DFT results

Q: What does r2SCAN meta-GGA give for In2Al2SeS5 (C2) (remark: doubtful: it includes the strain energy of another functional's geometry)?
A: The alloy formation enthalpy from the R32 parent compounds InAlS3 and InAlSe3 is 13.96 meV atom⁻¹.